| Compound | Symmetry | Case | Functional | Remark | Result |
|---|---|---|---|---|---|
| RhCu₅Al₆ | No. 65 | - | GGA-PBEsol | - | calculated band gap 0.00 eV |
| (112̄0) MnNiF₆ surface | No. 148 | thickness t = 4.9 Å | HISS | - | calculated band gap 3.24 eV |
| Ni₂In₂Bi | No. 156 | point defect Ag_Bi, sublattice concentration 1/6 | HSE06 hybrid DFT | - | density of states within about 0.4 eV of the Fermi level 0.334 states/eV per atom |
| (100) GaAl₄As₂Sb₃ surface | No. 119 | thickness t = 8.4 Å | HSE06 hybrid DFT | - | ionization energy 5.24 eV |
| PdCu₄ | No. 87 | - | r2SCAN meta-GGA | - | lattice constant a 5.773 Å; lattice constant c 3.675 Å; density 9.778 g/cm³; mean distance to the nearest neighbour 2.533 Å; mean distance from Cu to its 12 nearest neighbours 2.585 Å |
| La₂YIrO₇ | No. 40 | - | HISS | - | net moment 0.18 μB/atom |
| Bi2AlGaO6 | Pcc2 | - | r2SCAN meta-GGA | - | volume 13.7 Å³/atom |
| TiSn₂ | No. 70 | neutral point defect V_Ti, 36-atom simulation cell | r2SCAN meta-GGA | - | mean outward shift of the defect site's first shell of neighbours -0.046 Å; largest shift of a host atom 0.223 Å |
| CsRbAuP | No. 38 | point defect Ge_P (6-fold site), sublattice concentration 1/8 | r2SCAN+D3(BJ) | - | net spin moment of the cell 1 μB; largest spin moment on one atom 0.248 μB |
| Ag2ZnF5 | Cmcm | (001) surface, 10.6 Å film | GGA-PBEsol | - | density of states within about 0.2 eV of the Fermi level 0.653 states/eV per atom |
| Ti2BN | Cmcm | (001) surface, 4.5 Å film | HSE06 hybrid DFT | - | calculated band gap 0.00 eV |
| FrNbOBr₄ | No. 5 | neutral point defect V_Fr, 35-atom simulation cell | r2SCAN meta-GGA | - | net spin moment of the cell 1 μB; largest spin moment on one atom 0.431 μB |
| CsOsF6 | R-3m | - | r2SCAN meta-GGA | doubtful: two programs disagree under PBEsol | median energy of the optical transitions 9.614 eV |
| Ge3Si7C2 | P3m1 | neutral C interstitial, 36-atom cell | HSE06 hybrid DFT | doubtful: the cells may differ in a second way, such as a distortion that only some of them made, so their differences needn't come from the stated change | density of states within about 0.4 eV of the Fermi level 0.094 states/eV per atom |
| Nb₄Cr₂RuPd | No. 6 | - | GGA-PBEsol | - | volume 15.3 Å³/atom |
| Si₂Te | No. 63 | 2D slab, number of layers: 2 | rVV10 | - | work function 4.11 eV |